Calculated properties

DFT (r2SCAN) run on La₃PdPt₂In₃ [P6̄2m, #189] (remark: metallic, and in good metals electrons carry most of the heat) finished: B/G = 2.78, longitudinal speed of sound = 3.69 km/s, transverse acoustic velocity = 1.82 km/s, mean sound velocity vm = 2.04 km/s, θD = 210 K, lower limit of lattice thermal conductivity = 0.49 W m-1 K-1
DFT (r2SCAN) run on Hf₆PtIn₂ [P6̄2m, #189] (remark: metallic, and in good metals electrons carry most of the heat) finished: B/G = 1.97, longitudinal speed of sound = 4.04 km/s, transverse acoustic velocity = 2.22 km/s, mean sound velocity vm = 2.48 km/s, θD = 265 K, lower limit of lattice thermal conductivity = 0.61 W m-1 K-1
DFT (r2SCAN) run on Hf₄BiSbAs₂ [P6̄m2, #187] (remark: metallic, and in good metals electrons carry most of the heat) finished: B/G = 1.89, longitudinal speed of sound = 4.21 km/s, transverse acoustic velocity = 2.35 km/s, mean sound velocity vm = 2.61 km/s, θD = 278 K, lower limit of lattice thermal conductivity = 0.63 W m-1 K-1
DFT (r2SCAN) run on Na₂ZnGe₂S₆ [Cc, #9] finished: B/G = 1.74, longitudinal speed of sound = 3.92 km/s, transverse acoustic velocity = 2.24 km/s, mean sound velocity vm = 2.49 km/s, θD = 259 K, lower limit of lattice thermal conductivity = 0.57 W m-1 K-1